Calculated properties

Al3CuTi2W2 (P4mm, No. 99); HSE12s+SOC; atomic volume: 15 Å^3/atom
Ge2LaMgPd2 (P-3m1, No. 164); WC; near-Fermi-level density of states (DOS, window half-width ≈ 0.2 eV): 0.552 states/eV per atom
LaSiZn (P6_3/mmc, No. 194); r2SCAN meta-GGA; bulk resistivity at room temperature: 55 μΩ cm
F2O6P2Te (P-3, No. 147), -1% biaxial strain in the (0001) plane; rVV10; lowest optical-branch frequency at the BZ center (negative for an imaginary mode): 43.88 cm⁻¹
Li3Tl2Br5 (C2/m), +1% biaxial strain in the (001) plane, other dimensions held; MACE-MPA-0 (machine-learned potential); energy relative to the unstrained structure: 0.757 meV per atom; direction-averaged in-plane stress σip (positive for tension): 0.406 GPa
In2TeS4 (C2/m), -0.75% biaxial strain in the (001) plane; HSE06+D3; theoretical minimum vertical band gap: 2.029 eV
Al2GaH3K3Sb3 (Cm, No. 8); MACE-MPA-0+D3(BJ) (machine-learned potential); enthalpy of formation: -0.4 eV atom⁻¹
LiS2Y (R-3m, No. 166); LMBJ; theoretical energy gap: 2.8 eV
BiS3Sb (Pmn2_1, No. 31); PET-OMAD-S+D3(BJ) (machine-learned potential); atomic volume: 22 Å^3/atom
GaGe (P4/nmm, No. 129), on the lattice of SnGe; HSE06 hybrid DFT; theoretical energy gap: 0.0 eV
CSi (Imm2, No. 44), at 4 GPa; PET-MAD-S 1.6 (machine-learned potential); lowest optical-branch frequency at the BZ center (negative for an imaginary mode): 334.5 cm⁻¹
zinc-blende MgSe (F-43m, No. 216), +3% biaxial strain in the (110) plane, other dimensions held; HSE06+BSE; n at 589 nm including e–h interaction: 2.491 [experiment: unstrained MgSe (phase not stated): refractive index = 2.44 (at 589 nm)]